## 3C-gallium monophosphide, (110) surface, thickness t = 5.8 Å
DFT (PBE) results
mean distance to the nearest neighbour: 2.361 Å
distance between the film's outermost nuclei: 4.312 Å
shortest distance between two atoms: 2.344 Å

## rhombohedral Bi (space group R-3m), (10-11) surface, 18.6 Å film
DFT (PBEsol) results
mean distance to the nearest neighbour: 3.089 Å
distance between the film's outermost nuclei: 16.81 Å
shortest distance between two atoms: 3.086 Å

## PdSn4 (space group Ccce), (110) surface, thickness t = 8.6 Å
DFT (PBE) results
mean distance to the nearest neighbour: 2.738 Å
distance between the film's outermost nuclei: 7.437 Å
shortest distance between two atoms: 2.713 Å

## RuIr (space group P4/mmm), (110) surface, thickness t = 5.7 Å
DFT (PBEsol) results
mean distance to the nearest neighbour: 2.622 Å
distance between the film's outermost nuclei: 3.653 Å
shortest distance between two atoms: 2.616 Å

## ZrOS (space group P213), (001) surface, 8.5 Å film
DFT (LDA) results
mean distance to the nearest neighbour: 2.144 Å
distance between the film's outermost nuclei: 6.904 Å
shortest distance between two atoms: 1.892 Å

## ZnSnN2 (zinc tin nitride) (space group P-6m2), (11-20) surface, thickness t = 7.4 Å
DFT (PBE) results
mean distance to the nearest neighbour: 2.066 Å
distance between the film's outermost nuclei: 5.686 Å
shortest distance between two atoms: 2.021 Å

## In3Ga2P3As2 (space group Imm2), (010) surface, thickness t = 8.2 Å
DFT (PBEsol) results
mean distance to the nearest neighbour: 2.458 Å
distance between the film's outermost nuclei: 6.943 Å
shortest distance between two atoms: 2.333 Å

## SiGeO4 (space group P21), (100) surface, thickness t = 4.4 Å
DFT (PBEsol) results
remark: doubtful
mean distance to the nearest neighbour: 1.664 Å

## CuPt-ordered In2SbAs, (11-20) surface, thickness t = 4.4 Å
DFT (PBEsol) results
mean distance to the nearest neighbour: 2.647 Å
distance between the film's outermost nuclei: 3.098 Å
shortest distance between two atoms: 2.594 Å

## TiSSe (space group P63mc), 2D slab, 2L
PBE+D3(BJ) results
mean distance to the nearest neighbour: 2.470 Å
height between the outermost atoms: 9.239 Å
mean spacing of the layers: 6.114 Å

## Ir2ZnB2 (space group I4/mmm), (101) surface, thickness t = 11.5 Å
DFT (PBEsol) results
mean distance to the nearest neighbour: 2.191 Å
distance between the film's outermost nuclei: 10.70 Å
shortest distance between two atoms: 2.041 Å

## α-trimagnesium dibismuthide (space group P-3m1), (11-20) surface, thickness t = 4.7 Å
DFT (PBEsol) results
mean distance to the nearest neighbour: 2.891 Å
distance between the film's outermost nuclei: 2.952 Å
shortest distance between two atoms: 2.883 Å

## stishovite (silicon(IV) oxide), (100) surface, thickness t = 6.4 Å
DFT (PBE) results
mean distance to the nearest neighbour: 1.739 Å
distance between the film's outermost nuclei: 6.023 Å
shortest distance between two atoms: 1.700 Å

## zincblende copper monochloride, (110) surface, thickness t = 5.8 Å
DFT (PBE) results
remark: doubtful: the cells may differ in a second way, such as a distortion that only some of them made, so their differences needn't come from the stated change
mean distance to the nearest neighbour: 2.262 Å
distance between the film's outermost nuclei: 4.346 Å
shortest distance between two atoms: 2.236 Å

## SrCl2 (strontium dichloride) (space group Pnnm), (100) surface, thickness t = 6.6 Å
DFT (r2SCAN) results
mean distance to the nearest neighbour: 2.823 Å
distance between the film's outermost nuclei: 5.556 Å
shortest distance between two atoms: 2.813 Å

## LiPd2Sb (space group Fm-3m), (110) surface, thickness t = 11.3 Å
DFT (PBE) results
mean distance to the nearest neighbour: 2.686 Å
distance between the film's outermost nuclei: 9.204 Å
shortest distance between two atoms: 2.592 Å